{"compound": "titanium dioxide", "space_group": "I41/amd", "system": "anatase structure, in tension along [001], other stresses relaxed", "method": "DFT (r2SCAN)", "remark": "past the first instability in r2SCAN", "length of the most stretched Ti–O bond at 17.5% tensile strain [Å]": 2.190, "length of the most stretched Ti–O bond at 20% tensile strain [Å]": 2.231, "length of the most stretched Ti–O bond at 22.5% tensile strain [Å]": 2.276, "length of the most stretched Ti–O bond at 25% tensile strain [Å]": 2.324}